Simulation summary

SnGeS4 (No. 88) by PET-OMat-S+D3(BJ) (machine-learned potential) => cell volume per atom 23.6 Å³/atom
ZrWTe8 (P422) by PET-OMat-S (machine-learned potential) => cell volume per atom 30.4 Å³/atom
spinel zinc indate (No. 227) by DFT (LDA) => cell volume per atom 12.3 Å³/atom
Ni3Pt2Co (No. 12) by DFT (PBE) => cell volume per atom 12.7 Å³/atom
Al6CuAuLa2 (No. 99) by PET-OMat-S (machine-learned potential) => cell volume per atom 20.4 Å³/atom
AlScIn2O6 (No. 146) by MACE-MPA-0 (machine-learned potential) => cell volume per atom 11.6 Å³/atom
Ca2Si3C (R32) by PET-MAD-S 1.6 (machine-learned potential) => cell volume per atom 17.7 Å³/atom
2H-gallium(III) antimonide by SevenNet-l3i5 (machine-learned potential) => cell volume per atom 29.8 Å³/atom